Within LDA+U, ScAgCrWO8 in I-4m2, #119 (remark: doubtful: it includes the strain energy of another functional's geometry) is found to have an energy of mixing ΔE_mix (reference states: ScAgCr2O8 and ScAgW2O8, both in space group I-4m2) of 40.50 meV atom⁻¹.
Within r²SCAN, Sc2Ag2CrW3O16 in P-4m2, #115 (remark: doubtful: the cell and its end members may not have kept one structure) is found to have an energy of mixing ΔE_mix (reference states: ScAgCr2O8 and ScAgW2O8, both in space group I-4m2) of -20.07 meV atom⁻¹.